Ga2MgGeN4 [Pmn21], wavelength: 589
functional: HSE06 with independent particles
absorption coefficient at 589 nm on HSE06's bands: 0 per μm
electronic permittivity by independent particles on HSE06's bands: 4.48
Abbe number on HSE06's bands: 29.2

BiInTe [Pnma], wavelength: 589
functional: HSE06 with independent particles
absorption coefficient at 589 nm on HSE06's bands: 25.04 per μm
electronic permittivity by independent particles on HSE06's bands: 13.73

WNiSrBaO6 [F-43m], wavelength: 589
functional: HSE06 with independent particles
absorption coefficient at 589 nm on HSE06's bands: 0 per μm
electronic permittivity by independent particles on HSE06's bands: 4.43
Abbe number on HSE06's bands: 26.7

CeNi(BO3)2 [R-3], wavelength: 589
functional: HSE06 with independent particles
absorption coefficient at 589 nm on HSE06's bands: 0 per μm
electronic permittivity by independent particles on HSE06's bands: 3.83
Abbe number on HSE06's bands: 13.3